## Ru(0001) with one fcc-bound H atom per top-layer Ru atom, surface Ru atom (bonded to 2 H and 9 Ru, and to Cl of the adsorbate; level with the adsorbate-free surface's top heavy atom; one of 3 alike) beside reacted Cl2 (split into 2 × Cl (on Ru)), adsorbed at an areal density of 0.99/nm²
PBEsol ΔSCF on r2SCAN+rVV10 geometries results
remark: other products may be lower
core-level Ru 3d5/2 binding energy (from the Fermi level, calibrated to one measured line): 279.87 eV
core-level Ru 3d5/2 binding-energy shift (relative to the substrate's own line): -0.12 eV